Calculated properties

## the gas-phase reaction Hf(NMe2)4(SMe2) → Hf(NMe2)4 + Me2S
PBE0-D3(BJ) results
Hf-L bond length in the reactant (L = leaving ligand, bound through S): 2.922 Å
overall Wiberg-Mayer bond order between the leaving ligand and the rest of the complex: 0.24
relaxed force constant of the bond that breaks: 31 N/m
Bader fragment charge of the leaving ligand before dissociation: 0.04 e
unrelaxed electronic dissociation energy: 74 kJ mol⁻¹